Q: What does r2SCAN+rVV10 give for the (110) surface of LaCdSb2 [P4/nmm]?
A: The surface energy σ is 0.55 J m⁻².

Q: What does r2SCAN with spin-orbit coupling give for orthorhombic AlCd2Mg2LiTe6 [C222, #21]?
A: The r²SCAN valence-band split-off gap Δ_so is 0.833 eV, the VBM spin splitting (r2SCAN) is 0.000 meV, the r2SCAN k-linear spin-splitting coefficient at the VBM is 0.03 eV Å, the Rashba character of the spin texture around the valence band maximum in r²SCAN is 0.00 % and the conduction-band-edge spin splitting calculated with r²SCAN is 0.000 meV.

Task: estimate the r²SCAN result for CsRh8Si8 [P4/m].
Answer: atomic volume 17.1 A^3/atom

Q: What does HSE06 give for triclinic Bi3SbO8 [P-1, #2]?
A: The formation energy per atom is -1.12 eV per atom.

Q: What does r²SCAN give for orthorhombic ZrGaF7 [Pnma, #62]?
A: The shear modulus is 59 GPa and the elastic modulus is 143 GPa.

Task: estimate the r²SCAN result for a (1 3 1)-oriented orthorhombic CoYGe2 surface [Cmcm, #63] (NSP calculation).
Answer: surface energy σ 1.22 J m⁻²

Q: What does the study of doping limits (r2SCAN, against HSE06's band edges) give for tetragonal SnPbRu4Zr2 [P4/mmm, #123]?
A: The p-type doping limit relative to the valence band maximum is -1.11 eV and the depth of the n-type pinning level below the bottom of the conduction band is 0.25 eV.

Task: estimate the r²SCAN result for tetragonal MgCs2GeTe2Se2 [P-42_1m, #113].
Answer: ε_∞ (r2SCAN) 5.25